Computed values

PBE run on Cu2InAlO4 [P-3m1], Zn substituting for Al, 1 in 4 finished: lattice constant a = 3.145 Å, cell length c = 11.59 Å, avg. dopant–NN distance (6 neighbors) = 2.166 Å, relative variation of the volume per atom = 2.203 %
PBE run on tetragonal BaTiO3 [P4mm, no. 99], ε_biaxial = -1%, strain plane (001) finished: lattice constant a = 3.951 Å, cell length c = 4.305 Å; vs measured: unstrained BaTiO3 (P4mm): a = 3.99 Å
PBE run on trigonal InGaAsSb [P3m1, no. 156] finished: lattice constant a = 4.372 Å, cell length c = 14.46 Å
PBE run on tetragonal HfZrGe2O8 [I-4, no. 82], Si atom occupying a Ge lattice site (site 2 of 2), 1 of 4 replaced finished: lattice constant a = 4.871 Å, cell length c = 10.65 Å, avg. dopant–NN distance (4 neighbors) = 1.680 Å, relative variation of the volume per atom = -1.523 %
PBE run on hexagonal TaW2N3 [P-6m2, no. 187] finished: lattice constant a = 2.903 Å, cell length c = 8.684 Å
PBE+D3(BJ) run on trigonal InGaSSe [P3m1, no. 156], As atom occupying a S lattice site (site 1 of 4), x_As = 25% finished: lattice constant a = 3.790 Å, cell length c = 32.66 Å, avg. dopant–NN distance (3 neighbors) = 2.732 Å, relative variation of the volume per atom = 0.040 %
PBEsol run on rhombohedral ordered GaP0.6As0.4 [R3m, no. 160] finished: lattice constant a = 3.907 Å, cell length c = 47.85 Å, crystallographic density Dx = 4.657 g/cm3, ⟨dNN⟩ = 2.376 Å, min. internuclear distance = 2.353 Å
rev-vdW-DF2 run on WMoO6 [Pm] finished: lattice constant a = 3.842 Å, unit cell dimension b = 3.740 Å, cell length c = 7.291 Å, crystallographic density Dx = 6.128 g/cm3, ⟨dNN⟩ = 1.788 Å, interaxial angle β in the conventional cell = 103.6 degrees